Ag2TlInS4 (space group I-4) by BEEF-vdW → Voigt–Reuss–Hill shear modulus 12.86 GPa, E_VRH 35.13 GPa, maximum zone-centre vibrational frequency of the computational cell 278.0 cm-1, mixing enthalpy with respect to I-42d AgInS2 and I-42d AgTlS2 1.626 meV/atom, Hill-averaged Poisson ratio 0.366, longitudinal wave speed c_L in a polycrystal 3.432 km s⁻¹
La3GeS2 (space group P-3m1, no. 164) by PET-OMat-S (machine-learned potential) → Voigt–Reuss–Hill shear modulus 33.32 GPa, E_VRH 85.54 GPa, elastic tensor component C11 107.0 GPa, elastic tensor component C12 38.26 GPa, elastic tensor component C13 52.02 GPa, elastic tensor component C33 93.99 GPa
Ni2In3Sn (space group Pn-3m, no. 224) by r²SCAN → Voigt–Reuss–Hill shear modulus 43.99 GPa, E_VRH 114.2 GPa, Hill-averaged Poisson ratio 0.298, longitudinal wave speed c_L in a polycrystal 4.310 km s⁻¹, isotropic aggregate V_S 2.314 km s⁻¹, Debye temperature from elastic constants 285.5 K
BaScCuSe3 (space group Cmcm) by GGA-PBEsol → Voigt–Reuss–Hill shear modulus 32.56 GPa, E_VRH 81.92 GPa, Hill-averaged Poisson ratio 0.258
Ca4Mg5Sc (space group P4/mmm, no. 123) by MACE-MPA-0 (machine-learned potential) → Voigt–Reuss–Hill shear modulus 16.55 GPa, E_VRH 41.42 GPa, elastic tensor component C11 38.67 GPa, elastic tensor component C12 21.44 GPa, elastic tensor component C13 23.07 GPa, elastic tensor component C33 37.64 GPa
rhombohedral bismuth triiodide (space group R-3, no. 148) by rVV10 → Voigt–Reuss–Hill shear modulus 7.22 GPa, E_VRH 18.55 GPa, elastic tensor component C11 25.93 GPa, elastic tensor component C12 9.34 GPa, elastic tensor component C13 8.98 GPa, elastic tensor component C33 23.01 GPa
Li3PS4 (space group I-42m) by MACE-MPA-0 (machine-learned potential) → Voigt–Reuss–Hill shear modulus 14.06 GPa, E_VRH 36.60 GPa, elastic tensor component C11 52.86 GPa, elastic tensor component C12 19.15 GPa, elastic tensor component C13 25.83 GPa, elastic tensor component C33 33.85 GPa; vs observed: Li3PS4 (amorphous): Young's modulus = 23 GPa (75Li2S-25P2S5 glass, approximate, ultrasonic velocities)
Ti2PtS4Se2 (space group Cm) by PET-OMat-S+D3(BJ) (machine-learned potential) → Voigt–Reuss–Hill shear modulus 27.94 GPa, E_VRH 68.89 GPa, maximum zone-centre vibrational frequency of the computational cell 406.0 cm-1, Hill-averaged Poisson ratio 0.233